Task: estimate the spin-polarized r²SCAN+rVV10 on geometries relaxed without spin result for (001)-oriented polar orthorhombic HfO2 (space group Pca2_1) between short-circuited titanium-terminated TiN(111) electrodes (8 cation planes thick, rock-salt TiN strained to fit the film, abrupt single-domain model, polarization counted from cubic fluorite, with 1/2 O removed for each outermost cation at its top interface, polarized away from the top interface) (remark: not checked against measurements; includes any change in the interface's reconstruction).
Answer: reduction energy of the stoichiometric interface (relative to O2 at 0 K, uncorrected) 5.75 eV per O removed

Task: estimate the RPBE on r²SCAN+rVV10 geometries result for a shorted metal-ferroelectric-metal structure of Pca2_1 ZrO2(001) with Mo(110) as top and bottom electrodes (8 cation planes thick, bcc Mo strained to fit the film, abrupt single-domain model, polarization counted from cubic fluorite, with 1 O removed for each outermost cation at its top interface, polarized toward the top interface) (remark: not checked against measurements; an energy is sensitive to the k-mesh; includes any change in the interface's reconstruction).
Answer: reduction energy of the stoichiometric interface (relative to O2 at 0 K, uncorrected) 3.92 eV per O removed